DFT results

Crystal	Symmetry	Theory	ΔE_mix vs. P-43m Cu3TaS4 and P-43m Cu3TaSe4 [meV per atom]
Cu3TaSe2S2	#35	PET-OMat-S (machine-learned potential)	-2.871